First-principles data

Formula & Case & Functional & Remark & O 1s binding energy shift in the initial-state approximation, relative to the O mean in the pristine film [eV] & Initial-state ΔBE(O 1s) vs. the same atom without the defect [eV] \\
\hline
underdense amorphous InGaZnO4 of density 5.24 g/cm³ & O atom (bonded to 2 Ga and 1 Zn; 2.58 Å from the defect) at an O vacancy (charge +2; the missing O was bonded to 1 Ga and 2 Zn; nearest metals Zn at 1.9 Å, Zn at 2.0 Å, Ga at 2.2 Å, Zn at 3.3 Å and Ga at 3.5 Å) & r2SCAN meta-GGA & not checked against measurements; a learned potential made the glass; without the cell's charged background, about 0.2 eV higher per unit of positive charge; with the core hole its sign may differ & -0.36 & 0.18 \\
amorphous In-Zn oxide (In:Zn = 5:1) & O atom (bonded to 4 In; 2.63 Å from the defect) at interstitial H (charge -1; as H on metal; nearest metals In at 1.9 Å, In at 2.0 Å, In at 2.7 Å, In at 2.9 Å and In at 3.4 Å) & r2SCAN meta-GGA & not checked against measurements; a learned potential made the glass; usually not the lowest form at this charge; includes a lasting rearrangement of the glass; without the cell's charged background, about 0.2 eV higher per unit of positive charge; with the core hole its sign may differ & 0.58 & -0.06 \\
amorphous oxide with a metal composition of In:Ga:Zn = 2:1:1 & O atom (bonded to 1 In, 1 Ga and 1 Zn; 3.70 Å from the defect) at an O vacancy (charge 0; the missing O was bonded to 1 In, 1 Ga and 1 Zn; nearest metals Ga at 1.4 Å, In at 1.8 Å, Zn at 2.0 Å, In at 3.6 Å and In at 3.8 Å) & r2SCAN meta-GGA & not checked against measurements; a learned potential made the glass; with the core hole its sign may differ & -0.23 & 0.04 \\
amorphous oxide with a metal composition of In:Ga:Zn = 1:1:2 & O atom (bonded to 2 Ga and 2 Zn; 3.64 Å from the defect) at an O vacancy holding one H (charge -1; as H on metal; the missing O was bonded to 1 In and 2 Zn; nearest metals Zn at 1.6 Å, Zn at 1.9 Å, In at 2.0 Å, Zn at 3.0 Å and Zn at 3.1 Å) & r2SCAN meta-GGA & not checked against measurements; a learned potential made the glass; it may ionize in a larger cell; metals trap two of the electrons, and in HSE06 such forms are almost never as stable as charge +1; without the cell's charged background, about 0.2 eV higher per unit of positive charge; with the core hole its sign may differ & 0.21 & -0.12 \\
amorphous oxide with a metal composition of In:Ga:Zn = 4:2:3 & O atom (bonded to 3 In and 1 Ga; 3.02 Å from the defect) at interstitial H (charge -1; as a hydroxyl; nearest metals Zn at 2.5 Å, In at 2.5 Å, In at 2.5 Å, In at 2.7 Å and Zn at 2.9 Å) & r2SCAN meta-GGA & not checked against measurements; a learned potential made the glass; it may ionize in a larger cell; metals trap two of the electrons, and in HSE06 such forms are almost never as stable as charge +1; without the cell's charged background, about 0.2 eV higher per unit of positive charge; with the core hole its sign may differ & 0.09 & -0.22 \\
amorphous oxide with a metal composition of In:Ga:Zn = 1:3:2 & O atom (bonded to 1 In, 1 Ga and 1 Zn; 3.66 Å from the defect) at an O vacancy holding one H (charge -1; as H on metal; the missing O was bonded to 1 In and 2 Ga; nearest metals Ga at 1.8 Å, Ga at 2.0 Å, Ga at 2.8 Å, In at 3.0 Å and Zn at 3.3 Å) & r2SCAN meta-GGA & not checked against measurements; a learned potential made the glass; metals trap two of the electrons, and in HSE06 such forms are almost never as stable as charge +1; includes a lasting rearrangement of the glass; without the cell's charged background, about 0.2 eV higher per unit of positive charge; with the core hole its sign may differ & -0.20 & -0.21 \\
amorphous oxide with a metal composition of In:Ga:Zn = 1:1:4 & O atom (bonded to 2 In and 2 Zn; 3.22 Å from the defect) at an O vacancy holding one H (charge -1; as H on metal; the missing O was bonded to 1 Ga and 2 Zn; nearest metals Zn at 1.6 Å, Zn at 1.7 Å, Zn at 2.1 Å, Zn at 2.2 Å and Zn at 3.3 Å) & r2SCAN meta-GGA & not checked against measurements; a learned potential made the glass; it may ionize in a larger cell; metals trap two of the electrons, and in HSE06 such forms are almost never as stable as charge +1; includes a lasting rearrangement of the glass; without the cell's charged background, about 0.2 eV higher per unit of positive charge; with the core hole its sign may differ & -0.13 & -0.06 \\
amorphous oxide with a metal composition of In:Ga:Zn = 1:4:1 & O atom (bonded to 1 In and 2 Ga; 2.73 Å from the defect) at an O vacancy holding two H (charge 0; as two H on metals; the missing O was bonded to 1 In and 2 Ga; nearest metals Ga at 2.1 Å, Ga at 2.4 Å, In at 2.5 Å, Ga at 2.9 Å and Ga at 3.3 Å) & r2SCAN meta-GGA & not checked against measurements; a learned potential made the glass; with the core hole its sign may differ & -0.08 & -0.28 \\
amorphous oxide with a metal composition of In:Ga:Zn = 3:1:2 & O atom (bonded to 2 In and 1 Zn; 3.96 Å from the defect) at an O vacancy holding one H (charge +1; as H on metal; the missing O was bonded to 2 In and 2 Zn; nearest metals Zn at 1.9 Å, In at 2.1 Å, In at 2.9 Å, Zn at 3.1 Å and Ga at 3.1 Å) & r2SCAN meta-GGA & not checked against measurements; a learned potential made the glass; without the cell's charged background, about 0.2 eV higher per unit of positive charge; with the core hole its sign may differ & 0.09 & 0.28 \\
amorphous oxide with a metal composition of In:Ga:Zn = 2:1:2 & O atom (bonded to 1 In, 1 Ga and 1 Zn; 2.95 Å from the defect) at interstitial H (charge -1; as H on metal; nearest metals Zn at 1.6 Å, In at 2.0 Å, Zn at 2.8 Å, Zn at 3.5 Å and Zn at 3.6 Å) & r2SCAN meta-GGA & not checked against measurements; a learned potential made the glass; usually not the lowest form at this charge; without the cell's charged background, about 0.2 eV higher per unit of positive charge; with the core hole its sign may differ & -0.13 & -0.09 \\
amorphous In-Zn oxide (In:Zn = 1:3) & O atom (bonded to 1 In and 2 Zn; 2.54 Å from the defect) at interstitial H (charge -1; as H on metal; nearest metals Zn at 1.8 Å, Zn at 1.9 Å, In at 2.1 Å, Zn at 2.9 Å and Zn at 3.0 Å) & r2SCAN meta-GGA & not checked against measurements; a learned potential made the glass; usually not the lowest form at this charge; without the cell's charged background, about 0.2 eV higher per unit of positive charge; with the core hole its sign may differ & -0.38 & -0.24 \\
amorphous In-Ga-Zn oxide (In:Ga:Zn = 3:2:1) & O atom (bonded to 2 In, 1 Ga and 1 Zn; 2.40 Å from the defect) at an O vacancy holding one H (charge +1; as H on metal; the missing O was bonded to 2 In and 2 Ga; nearest metals In at 2.0 Å, Ga at 2.3 Å, In at 2.3 Å, Ga at 2.4 Å and In at 2.9 Å) & r2SCAN meta-GGA & not checked against measurements; a learned potential made the glass; without the cell's charged background, about 0.2 eV higher per unit of positive charge; with the core hole its sign may differ & 0.72 & 0.46 \\
amorphous In-Ga-Zn oxide (In:Ga:Zn = 4:1:1) & O atom (bonded to 4 In; 2.75 Å from the defect) at an O vacancy holding one H (charge +1; as H on metal; the missing O was bonded to 3 In and 1 Zn; nearest metals Zn at 1.9 Å, In at 2.1 Å, In at 2.2 Å, In at 2.4 Å and In at 3.6 Å) & r2SCAN meta-GGA & not checked against measurements; a learned potential made the glass; without the cell's charged background, about 0.2 eV higher per unit of positive charge; with the core hole its sign may differ & -0.28 & 0.04 \\
a-In-Zn-O (cation ratio In:Zn = 1:1) & O atom (bonded to 2 In and 2 Zn; 3.63 Å from the defect) at an O vacancy (charge 0; the missing O was bonded to 1 In and 3 Zn; nearest metals Zn at 1.4 Å, Zn at 1.8 Å, Zn at 1.9 Å, In at 2.3 Å and Zn at 3.0 Å) & r2SCAN meta-GGA & not checked against measurements; a learned potential made the glass; with the core hole its sign may differ & -0.40 & 0.03 \\
amorphous oxide with a metal composition of In:Ga:Zn = 5:1:6 & O atom (bonded to 2 In and 1 Zn; 2.67 Å from the defect) at interstitial H (charge -1; as H on metal; nearest metals In at 1.8 Å, Zn at 2.2 Å, Zn at 2.5 Å, Zn at 3.2 Å and In at 3.3 Å) & r2SCAN meta-GGA & not checked against measurements; a learned potential made the glass; usually not the lowest form at this charge; without the cell's charged background, about 0.2 eV higher per unit of positive charge; with the core hole its sign may differ & -0.31 & -0.11 \\
amorphous In-Ga-Zn oxide (In:Ga:Zn = 3:1:1) & O atom (neighbours Ga at 1.80 Å (which has 4 O), Zn at 1.94 Å (4 O), In at 2.12 Å (5 O); 2.45 Å from the defect) at interstitial H (charge -1; as H on metal; nearest metals Ga at 1.6 Å, Ga at 2.1 Å, Ga at 3.1 Å, In at 3.2 Å and In at 3.2 Å) & r2SCAN meta-GGA & not checked against measurements; a learned potential made the glass; usually not the lowest form at this charge; without the cell's charged background, about 0.2 eV higher per unit of positive charge; with the core hole its sign may differ & -0.52 & -0.96 \\